Calculated properties

Within r2SCAN+SOC, RuSn$_{2}$ in I4/mcm is found to have a formation energy per atom of -0.09 eV per atom.
ZrS3 in P21/m (-3.6% biaxial strain in the (001) plane, other dimensions held) was studied in B1WC, where its computed min. direct gap equals 1.631 eV. In experiments on unstrained ZrS3 (ZrSe3 type, P21/m), the smallest direct gap is 2.57 eV (single crystal, E perpendicular to b, optical absorption).
ordered Sr$_{0.25}$Ca$_{0.75}$Te in Cmmm was studied in DFT (PBEsol), where its static dielectric constant ε$_{0}$ equals 12.4.
Within r2SCAN+D4, Mg$_{2}$Si$_{2}$P$_{3}$Bi in C2 is found to have a computed min. direct gap of 1.099 eV.